Formula, Space group, Theory, Remark, Result
Bi3AsS6, R3m, r²SCAN+D3(BJ), without LO-TO splitting, highest phonon wavenumber at q = 0 (without LO–TO splitting) 286 cm⁻¹
MgHgZn2S4, P3m1, DFT (r2SCAN), -, volume per atom 21.9 Å³/atom
MgHgS2, R-3m, SG4, -, conduction-band effective mass 0.27 m_e
TaCo2B4, Immm, hybrid DFT (HSE06), -, mean density of states in a window of roughly ±0.2 eV centred on EF 0.198 states/eV per atom